Simulation summary

## a single Mn adatom at a close-packed step of Ir(100)
PBEsol results
remark: the same calculation in r2SCAN+rVV10 missed its lab check on metal adatoms
adsorption energy of the adatom attached to the step from the lower terrace, free-atom reference (negative = bound): -5.385 eV